Simulation summary

We ran r2SCAN on the (201) facet of cubic Mo<sub>6</sub>ZnP [#200] and found that its work function Φ is 4.6 eV. We ran r2SCAN on the (221) facet of CsCl-type IrAl and found that its work function Φ is 4.8 eV. We ran r2SCAN on the (110) facet of monoclinic Zr<sub>2</sub>Ni<sub>6</sub>Rh [#12] and found that its work function Φ is 3.5 eV. We ran r2SCAN on the (100) facet of orthorhombic TaPt [#51] and found that its work function Φ is 4.9 eV. When the (711) facet of monoclinic ZrPt<sub>5</sub>Al [#12] is calculated with r2SCAN, the work function Φ is 5.0 eV. We ran r2SCAN on the (001) facet of monoclinic Ti<sub>6</sub>Al<sub>2</sub>Ge<sub>4</sub>C<sub>3</sub> [#15] and found that its work function Φ is 4.8 eV. When the (10-10) surface of PrOs2 [P63/mmc] is calculated with r2SCAN+rVV10, the work function Φ is 2.8 eV. When the (310) facet of monoclinic Mn<sub>5</sub>Si [#12] is calculated with r2SCAN, the work function Φ is 4.5 eV. We ran r2SCAN on the (20-21) facet of D019 Co<sub>3</sub>Pt and found that its work function Φ is 4.8 eV. When the (11-22) facet of hexagonal YCo<sub>4</sub>B [#191] is calculated with r2SCAN, the work function Φ is 4.0 eV. We ran r2SCAN on the (100) facet of monoclinic Cu<sub>13</sub>Ta<sub>6</sub>Nb<sub>6</sub>O<sub>36</sub> [#12] and found that its work function Φ is 3.6 eV. We ran r2SCAN on the (210) facet of cubic TiRhSn [#216] and found that its work function Φ is 4.4 eV. When the (0001) facet of trigonal Ni<sub>6</sub>GaTe<sub>8</sub>Br<sub>3</sub> [#164] is calculated with r2SCAN+rVV10, the work function Φ is 6.0 eV. When the (10-14) facet of hR24-tungsten triboride is calculated with PBEsol, the work function Φ is 5.0 eV. We ran r2SCAN on the (105) facet of tetragonal Gd<sub>4</sub>Cu<sub>2</sub>O [#139] and found that its work function Φ is 2.9 eV. We ran PBEsol on the (11-21) facet of hexagonal ScCo<sub>3</sub>B<sub>2</sub> [#191] (no spin) and found that its work function Φ is 4.7 eV. When the (10-14) facet of hexagonal CrVN<sub>2</sub> [#194] is calculated with r2SCAN, the work function Φ is 4.0 eV. We ran r2SCAN on the (0001) surface of KTi2O2N [P63/mmc] and found that its work function Φ is 2.7 eV. When the (105) facet of orthorhombic La<sub>3</sub>InTe<sub>2</sub> [#71] is calculated with r2SCAN+rVV10, the work function Φ is 3.3 eV. When the (001) surface of tetragonal BaNi2As2 [I4/mmm] (no spin) is calculated with r2SCAN, the work function Φ is 1.2 eV. When the (12-1) facet of triclinic Mg<sub>2</sub>CrN<sub>3</sub> [#2] is calculated with r2SCAN, the work function Φ is 3.8 eV. When the (0001) facet of trigonal Ti<sub>2</sub>Re [#164] is calculated with r2SCAN, the work function Φ is 3.6 eV. When the (210) facet of full-Heusler Rh<sub>2</sub>MnSi is calculated with r2SCAN, the work function Φ is 4.2 eV. We ran r2SCAN on the (0001) facet of trigonal Hf<sub>4</sub>AsN<sub>4</sub>Te [#164] and found that its work function Φ is 5.4 eV. When the (010) facet of orthorhombic Ba<sub>2</sub>Pd<sub>3</sub> [#64] is calculated with r2SCAN, the work function Φ is 2.3 eV. When the (0001) facet of trigonal Zr<sub>4</sub>O<sub>2</sub>N<sub>3</sub> [#164] is calculated with r2SCAN, the work function Φ is 4.5 eV. We ran r2SCAN on the (015) surface of BaNi2P4 [Fddd] (no spin) and found that its work function Φ is 3.6 eV. We ran PBEsol on the (100) surface of Ta3Re4Al [I4/mmm] and found that its work function Φ is 4.8 eV. We ran r2SCAN on the (001) facet of tetragonal Mg<sub>2</sub>Zr<sub>3</sub>N<sub>5</sub> [#139] and found that its work function Φ is 2.3 eV. When the (01-11) surface of Ti3Zn2N2 [P-3m1] is calculated with r2SCAN, the work function Φ is 3.5 eV. When the (013) facet of orthorhombic Fe<sub>2</sub>Ga [#62] is calculated with r2SCAN, the work function Φ is 4.7 eV. When the (101) surface of PdInSn [Cmce] is calculated with r2SCAN, the work function Φ is 4.5 eV.